Computed values

## Ru(dmbd)(CO) adsorbed on Al/Ru-terminated RuAl(110), dmbd: 2,3-dimethylbutadiene
rev-vdW-DF2 results
shortest bond from adsorbate Ru to surface Al: 2.54 Å
shortest bond from adsorbate Ru to surface Ru: 2.70 Å
shortest bond from adsorbate C to surface Ru: 2.03 Å
shortest bond from adsorbate C to surface Al: 2.52 Å
shortest bond from adsorbate O to surface Ru: 2.24 Å
longest Ru-C bond length within the adsorbate: 2.21 Å